According to r2SCAN, spinel Ni2CoO4 [Fd-3m] has a V/N of 10 Å3/atom.
According to HSE06, Nb₂ThCaO₈ [#5] has a magnetization M of 0.0 μ_B/atom.